[PBEsol] In2Sc3P4N (space group Cm, #8) (remark: doubtful: the cell and its end members may not have kept one structure): excess enthalpy over a mechanical mixture of C2/m In2Sc3N5 and C2/m In2Sc3P5 = 79.17 meV atom⁻¹